Simulation summary

Q: What does MS0 give for strontium-site yttrium in strontium palladium silicide SrPd₄Si [Pmma, No. 51] (sublattice concentration 1/4)?
A: The N(E) within ~0.4 eV of E_F is 0.334 states/eV per atom.

Task: estimate the DFT-r2SCAN result for Ta2WAlC2 [P3m1].
Answer: N(E) within ~0.4 eV of E_F 0.393 states/eV per atom

Q: What does DFT-r2SCAN give for barium-site calcium (site 1 of 2) in barium hafnium indium oxide Ba₃Hf₂InO₉ [P-3m1, No. 164] (sublattice concentration 1/6)?
A: The N(E) within ~0.4 eV of E_F is 0.769 states/eV per atom.

Task: estimate the DFT-r2SCAN result for Co substituting for Ru in CaRu2Ga3 [Cmcm] (1 in 8).
Answer: N(E) within ~0.4 eV of E_F 0.557 states/eV per atom

Task: estimate the HISS result for a neutral In-on-P antisite in In2GaP2As [P-3m1] (24-atom cell).
Answer: N(E) within ~0.4 eV of E_F 0.276 states/eV per atom

Q: What does OFR2 give for a neutral Mo vacancy in Mo2Al [P-3m1] (27-atom cell)?
A: The N(E) within ~0.4 eV of E_F is 0.530 states/eV per atom.

Task: estimate the HSEsol result for a neutral yttrium vacancy in LaPSY [R3m, No. 160] (simulation box of 52 atoms).
Answer: N(E) within ~0.4 eV of E_F 0.261 states/eV per atom

Q: What does DFT-HSE06 give for a neutral magnesium vacancy (next to 5 Al, 5 Mg and 2 Sr) in Sr-Mg-Al compound SrMg₇Al₅ [Cm, No. 8] (simulation box of 26 atoms)?
A: The N(E) within ~0.4 eV of E_F is 0.357 states/eV per atom.

Q: What does TM give for the platinum nickel silicide Pt₂Ni₁₂Si₇ [P-6, No. 174]?
A: The N(E) within ~0.4 eV of E_F is 0.437 states/eV per atom.

Q: What does MS0 give for nitrogen-site phosphorus in cerium nitride [Fm-3m, No. 225] (x_P = 25%)?
A: The N(E) within ~0.4 eV of E_F is 0.955 states/eV per atom, the DOS spin polarization near E_F is 71.83 % and the maximum local spin moment is 0.717 μ_B.

Task: estimate the DFT (LDA) result for the scandium gallium oxide Sc₃GaO [Cmcm, No. 63].
Answer: N(E) within ~0.4 eV of E_F 0.721 states/eV per atom

Task: estimate the OFR2 result for the Sr-Pt-Pd compound Sr₃PtPd₈ [C2/m, No. 12].
Answer: N(E) within ~0.4 eV of E_F 0.636 states/eV per atom

Q: What does optB88-vdW give for Pd substituting for Cu (13-fold site) in Ni2Cu7 [P-62m] (14.3% Pd)?
A: The N(E) within ~0.4 eV of E_F is 0.746 states/eV per atom.

Task: estimate the r²SCAN+D3(BJ) result for a neutral selenium vacancy (site 5 of 5) in NbS₃Se₅W₃ [Cm, No. 8] (simulation box of 24 atoms).
Answer: N(E) within ~0.4 eV of E_F 0.172 states/eV per atom

Q: What does r²SCAN+SOC give for aluminum-site indium in Ca-Au-Al compound CaAu₂Al [Pnma, No. 62] (sublattice concentration 1/8)?
A: The N(E) within ~0.4 eV of E_F is 0.326 states/eV per atom.

Task: estimate the DFT-r2SCAN result for P substituting for C (next to 3 Mo and 3 Nb) in Nb2Mo2AlC3 [P63/mmc] (4.17% P).
Answer: N(E) within ~0.4 eV of E_F 0.464 states/eV per atom

Q: What does DFT-r2SCAN give for strontium-site calcium in Sr-Cu-In-Sn compound Sr₂Cu₃InSn₄ [C222, No. 21] (sublattice concentration 1/6)?
A: The N(E) within ~0.4 eV of E_F is 0.284 states/eV per atom.

Task: estimate the DFT-r2SCAN result for the V-Sn compound VSn₂ [P6₂22, No. 180].
Answer: N(E) within ~0.4 eV of E_F 0.413 states/eV per atom, DOS spin polarization near E_F -16.31 %, arithmetic mean of the Voigt and Reuss shear moduli 58.92 GPa, aggregate Young's modulus Y (VRH) 147.9 GPa, elastic stiffness c11 169.9 GPa and elastic stiffness c12 65.72 GPa

Q: What does HSE03 give for Pt7Ag5 [P2/m]?
A: The N(E) within ~0.4 eV of E_F is 0.634 states/eV per atom.

Task: estimate the DFT-r2SCAN result for Ru substituting for Rh (site 1 of 4) in Mg2Rh9Zn [P4/mmm] (1 in 36).
Answer: N(E) within ~0.4 eV of E_F 1.063 states/eV per atom

Task: estimate the DFT (LDA) result for a neutral O interstitial in LaAg2O4 [I41/a] (28-atom cell).
Answer: N(E) within ~0.4 eV of E_F 0.403 states/eV per atom

Task: estimate the r²SCAN+SOC result for a neutral vanadium-on-niobium antisite (site 1 of 2) in tantalum niobium vanadium carbide Ta₄Nb₃VC₈ [P2/m, No. 10] (simulation box of 32 atoms).
Answer: N(E) within ~0.4 eV of E_F 0.379 states/eV per atom

Q: What does DFT-HSE06 give for InAl5 [P4/mmm] (remark: doubtful)?
A: The N(E) within ~0.4 eV of E_F is 0.337 states/eV per atom.

Q: What does MS-PBEl give for the Cu-In-Sn compound Cu₄In₃Sn [Pmm2, No. 25]?
A: The N(E) within ~0.4 eV of E_F is 0.312 states/eV per atom.